Calculated properties

a free-standing (110) film of 8 cation layers cut from cubic (fluorite, Fm-3m) CeO2, with 2 H2O taken up on each face per 42 Å² cell / r2SCAN+rVV10 (remark: not checked against measurements) / ⟨q_Bader⟩ of cations in cation layer 1 (surface layer = 1, average of both faces) 2.39 e / ⟨q_Bader⟩ of cations in cation layer 2 (surface layer = 1, average of both faces) 2.39 e / ⟨q_Bader⟩ of cations in cation layer 3 (surface layer = 1, average of both faces) 2.39 e / ⟨q_Bader⟩ of cations in cation layer 4 (surface layer = 1, average of both faces) 2.38 e
the reaction cod* → cyclo[CCH2CH2CHCHCH2CH2CH]* + H* on Ir(211), cod: 1,5-cyclooctadiene / rev-vdW-DF2 (remark: this method missed its lab check) / intrinsic activation energy of the surface step, from the adsorbed reactant 0.41 eV / energy of the activated complex relative to the reactant in the gas phase -2.85 eV
gaseous HfI4⁺, doublet, cation of: hafnium tetraiodide / ωB97X-D3(BJ) / shortest center-to-ligand Hf-I distance 2.596 Å / longest centre–ligand distance r_max(Hf–I) 2.700 Å / narrowest I–Hf–I angle 74 degrees / max. bond angle I-Hf-I 116 degrees
m-HfO2, C(i) center, charge +1, spin 1/2, about C1 symmetry, nucleus: Hf with 7 O at 2.04 to 2.32 Å, 3.35 Å from the atom with the most spin / HSE06 (remark: the isotropic part lacks core polarization) / isotropic hyperfine coupling constant of ¹⁷⁷Hf 15.1 MHz / ¹⁷⁷Hf anisotropic hyperfine parameter b (A∥ = a + 2b) 1.16 MHz
Al(CH3CH(CH2)CH3)2(Me-amd) adsorbed on Al/Co-terminated CoAl(110), Me-amd: N,N'-dimethylacetamidinate / rev-vdW-DF2 (remark: the program warned about an electronic state) / adsorbate C–H bond length 1.15 Å / maximum C–N bond distance in the adsorbate 1.48 Å / adsorbate Al–N bond length 2.23 Å
Ni-site Ag at the [1-10] symmetric tilt Σ3 (112) grain boundary in CsCl-type NiAl, substituting for Ni 2.4 Å from the boundary plane, one solute atom per 0.80 nm² / r2SCAN (remark: not checked against measurements) / segregation energy relative to a substitutional site in bulk NiAl (negative = favorable segregation) 0.04 eV
W (110), bare, reaction [C2H5S]* + Hf(NMe2)4 → NMe2* + [C2H5S]Hf(NMe2)3 (Hf(NMe2)4 = tetrakis(dimethylamido)hafnium) at a full inhibitor layer of ethanethiol (bound by EtSH → C2H5S* + ½ H2; 6.1 per nm²), 1.48 nm² cell / optB88-vdW//r2SCAN+rVV10 (remark: not checked against measurements; from a constrained structure, not a true saddle) / apparent barrier (transition state vs. separated reactants) 4.68 eV / activation energy from the adsorbed state 5.39 eV
gas-phase dissociative electron attachment e⁻ + InMe3(PMe3) → InMe3⁻ + PMe3 / B2GP-PLYP-D3(BJ)//ωB97X-D3(BJ) (remark: not checked against measurements) / thermochemical onset at 0 K 0.61 eV
gaseous ReH⁻, sextet, anion of: rhenium monohydride / ωB97X-D3(BJ) / distance between Re and H 1.778 Å
wurtzite Al0.75Sc0.25N co-doped with Ca (4.17% of cation sites) and Hf (4.17% of cation sites), stress-free, one quasi-random Al32Sc12Hf2Ca2N48 cell / r2SCAN+rVV10 (remark: this method missed its lab check) / high-frequency relative permittivity ε∞ perpendicular to c 4.97 / out-of-plane optical dielectric constant (parallel to c) 5.19
Rh interstitial in a-InGaZnO4, charge +2, mean over cells / r2SCAN (remark: a learned potential made the glass) / q_Bader(Rh) at the migration saddle 0.91 e / M_tot (migration transition state) 1 Bohr magnetons / distance between Rh and the closest neighboring atom in the activated state of migration 1.95 Å / network deformation energy of the glass in the activated state of the diffusion hop 3.41 eV
gaseous WFCl3, name: trichlorofluorotungsten / CCSD(T)//ωB97X-D3(BJ) (remark: not checked against measurements) / vertical IE 8.44 eV / adiabatic ionization energy 8.21 eV / EA (adiabatic) 2.34 eV / anion vertical detachment energy 3.41 eV
amorphous InGaZnO4 quenched at 270 K/ps, O atom (bonded to 3 Ga and 1 Zn; 3.14 Å from the defect) at an O vacancy holding one H (charge +1; as H on metal; the missing O was bonded to 1 In and 3 Zn; nearest metals Zn at 1.9 Å, Zn at 1.9 Å, Zn at 2.3 Å, In at 2.4 Å and Ga at 3.6 Å) / r2SCAN (remark: such values missed their lab check; a learned potential made the glass) / ¹⁷O C_Q -2.98 MHz / η (EFG) 0.36
the reaction NH* → H* + N* on Si-terminated tetragonal MoSi2(112) / optB88-vdW//rev-vdW-DF2 (remark: the same calculation in rev-vdW-DF2 missed its lab check) / intrinsic activation energy of the surface step, from the adsorbed reactant 1.31 eV
wurtzite Al0.67Sc0.33N with La on 2.08% of the cation sites, stress-free, one quasi-random Al31Sc16LaN48 cell, single domain / r2SCAN+rVV10 / clamped-ion contribution to the piezoelectric constant e33 -0.51 C/m2 / ionic contribution to the piezoelectric coefficient e33 3.05 C/m2 / elastic constant C33 without internal-strain relaxation 360 GPa
ruthenium deposition on Ru(0001) via successive CpRuMe(CO)2 and O3 thermal ALD half-cycles, doses: 10 Pa for 2 s then 100 Pa for 10 s, with 5 s purges / a mean-field microkinetic model on r2SCAN+rVV10//rev-vdW-DF2 (worse than guessing on published processes) (remark: this model missed its lab check; the model has no sink for the precursor's carbon, so any that stays limits growth; no sign that the precursor is stable) / atomic layer deposition window, upper temperature (scanned 50–400 °C) 400 °C
Si dangling bond bonded to two C atoms and one N atom near the interface between nitrided SiO2 and 4H-SiC(11-20), 0.6 Å into the 4H-SiC from interface 2, total charge 0, reaction: Si• + HF → Si-F + H / HISS + transition-state theory with a kT/h prefactor (remark: one path at one site in one model; not checked against measurements) / decadic logarithm of the forward rate constant in 1/s, corrected for zero-point energy, at 125 °C 3.6 / decadic logarithm of the forward rate constant in 1/s, corrected for zero-point energy, at 400 °C 7.6 / log10 of the ZPE-corrected reverse rate constant in s⁻¹ at 125 °C -11.4 / log10 of the ZPE-corrected reverse rate constant in s⁻¹ at 400 °C -1.2
electron-impact ion-pair formation from gas-phase V(SiH3)3 yielding rearranged V(SiH3)2⁺ and the SiH3⁻ anion / B2GP-PLYP-D3(BJ)//ωB97X-D3(BJ) (remark: not checked against measurements; spin-contaminated) / thermochemical onset at 0 K 6.05 eV
clean (100) surface of TiN, C atom (in C3H9Si; bonded to 3 H and Si; one of 3 alike) of the adsorbed product of the step SiMe3Cl → SiMe3* + Cl*, coverage 0.86 per nm² / RPBE ΔSCF on r2SCAN+rVV10 geometries (remark: not checked against measurements; the product may have lower forms) / C 1s XPS chemical shift vs. C bonded to 3 H and Si in TMCS vapor with the work function of the adsorbate-free surface added -2.34 eV
F-terminated α-cristobalite SiO2(101) (4.9 F nm⁻²), etch step (*O)3SiF + CF4(g) → (*O)2SiF2 + *OCF3 (CF4 breaking the Si-O back bond), 1.63 nm² cell / HSE06-D3(BJ)//r2SCAN+rVV10 with a ωB97M-V cluster correction (remark: not checked against measurements) / adsorption energy ΔE_ads of the unreacted species (more negative = more strongly bound) -0.16 eV / product energy relative to the separated reactants 0.56 eV
gaseous MnOF⁻, sextet, anion of: fluorooxomanganese / ωB97X-D3(BJ) / harmonic normal-mode frequency no. 1 of 4 counted from the lowest 117 cm⁻¹ / harmonic normal-mode frequency no. 2 of 4 counted from the lowest 121 cm⁻¹ / harmonic normal-mode frequency no. 3 of 4 counted from the lowest 493 cm⁻¹ / harmonic normal-mode frequency no. 4 of 4 counted from the lowest 814 cm⁻¹
gas-phase dissociative ionization e⁻ + NbO(OMe) → Nb(OMe) + O⁺ + 2 e⁻ / ωB97M-V//ωB97X-D3(BJ) (remark: not checked against measurements) / thermochemical onset at 0 K 21.19 eV
A-type La2O3, N(i) center / r2SCAN / Bader charge of the N atom in charge state +3 0.40 e / Bader charge of the N atom in charge state +2 0.10 e / Bader charge of the N atom in charge state +1 -0.18 e / Bader charge of the N atom in charge state 0 -0.59 e / Bader charge of the N atom in charge state -1 -0.98 e
amorphous InGaZnO_x (In/Ga/Zn molar ratio 1/1/4), O atom (neighbours Ga at 1.85 Å (which has 4 O), Zn at 1.96 Å (3 O), Zn at 1.99 Å (3 O), Zn at 1.99 Å (4 O); 2.73 Å from the defect) at an O vacancy holding one H (charge +1; as H on metal; the missing O was bonded to 1 Ga and 3 Zn; nearest metals Ga at 1.7 Å, Zn at 1.9 Å, Zn at 2.5 Å, Zn at 2.6 Å and Zn at 3.2 Å) / LAK ΔSCF on r2SCAN geometries (remark: not checked against measurements; a learned potential made the glass; includes a lasting rearrangement of the glass; without the cell's charged background, about 0.2 eV higher per unit of positive charge) / EB(O 1s) − ⟨EB(O 1s, defect-free film)⟩ 0.22 eV